Calculated properties

r2SCAN+U run on KLiTiF6 (space group P4/nmm), no spin finished: volume = 14 Å^3/atom
HSE06 hybrid DFT run on Rb2Bi2SnS6 (space group P-3) finished: computed min. direct gap = 2.43 eV
HSE06 hybrid DFT run on Cs2NaAlF6 (space group Fm-3m) finished: computed bandgap energy = 9.0 eV
GGA-PBEsol run on Sm5NiBi3 (space group P63/mcm) finished: f → unoccupied band transition energy within Hubbard-I = 5.2 eV
r2SCAN meta-GGA run on La2O2(CN2) (lanthanum dioxymonocyanamide) (space group P-3m1) finished: magnetic moment per atom = 0.0 Bohr magnetons per atom
r2SCAN meta-GGA run on GdIrSi (space group Pnma) finished: enthalpy of formation = -1.1 eV/atom
GGA-PBE run on TiV2Si4Sb2 (space group Cmcm) finished: G-modulus = 104 GPa, Young's modulus E = 247 GPa
GGA-PBE run on HfFeSb (space group F-43m) finished: density ρ = 10.26 g/cm³, energy relative to competing phases = 8 meV per atom, cohesive energy (E_coh) = 5.04 eV/atom, DOS(EF) = 0.82 per eV per atom
an independent-particle absorption spectrum (r2SCAN, shifted to G0W0's gap) run on NaReO4 (sodium perrhenate) (space group I41/a), gap: G0W0, wavelength: 589, thickness: 500 finished: computed offset of the absorption edge above Eg = 0.25 eV, polarization-dependent absorption edge shift = 0.02 eV, optical absorption coefficient α at 589 nm = 0.00 per μm, maximum theoretical power conversion efficiency (PCE) of a solar absorber layer 500 nm thick = 0.0 %, 589 nm refractive index = 1.88, birefringence value (Δn) at λ = 589 nm = 0.008
r2SCAN+rVV10 run on NaPbNbTcO6 (space group P1) finished: enthalpy of formation = -2.2 eV/atom
r2SCAN+U fit to orders run on KNiCrF6 (space group F-43m) finished: magnon bandwidth W from a fit to the energies of magnetic configurations = 61 meV, Curie-Weiss temperature from energy mapping = 134 K, spin wave stiffness coefficient from exchange constants fitted to spin configurations = 68 meV Å²
HSE06 hybrid DFT run on Cr2UWO8 (space group P2) finished: computed min. direct gap = 0.90 eV
r2SCAN+U run on VSiF6 (space group P312) finished: magnetic moment per atom = 0.0 Bohr magnetons per atom
r2SCAN+U run on Eu2TiO4 (space group I4/mmm) finished: E(trivalent) − E(divalent) = 1.54 eV per ion, (V_divalent − V_trivalent)/V_divalent = 2.8 %
r2SCAN+U run on Fe2Si2O5(OH)4 (space group P1) finished: computed bandgap energy = 2.8 eV
r2SCAN meta-GGA run on spinel MgNi2O4 finished: enthalpy of formation = -1.6 eV/atom
optB86b-vdW run on KTe2Cl (space group Cmcm) finished: density ρ = 4.30 g/cm³, energy relative to competing phases = 118 meV per atom, DOS(EF) = 0.27 per eV per atom
r2SCAN meta-GGA run on KTaTe3 (space group P63/mmc) finished: enthalpy of formation = -0.7 eV/atom
GGA-PBE run on Ba2Lu2O4Te (space group Cmmm) finished: computed bandgap energy = 1.2 eV
GGA-PBE run on CsCeCuS3 (space group Cmcm) finished: density ρ = 4.34 g/cm³, energy relative to competing phases = -133 meV per atom, cohesive energy (E_coh) = 4.39 eV/atom
GGA-PBE run on TlAg3S2 (space group P-3m1) finished: magnetic moment per atom = 0.0 Bohr magnetons per atom
GGA-PBEsol run on LuScCuGa (space group P4/nmm) finished: enthalpy of formation = -0.4 eV/atom
r2SCAN meta-GGA run on CsNaV2O6 (space group C2/c) finished: magnetic moment per atom = 0.0 Bohr magnetons per atom
r2SCAN+rVV10 run on Pb3HgBr6 (space group P21/m) finished: volume = 31 Å^3/atom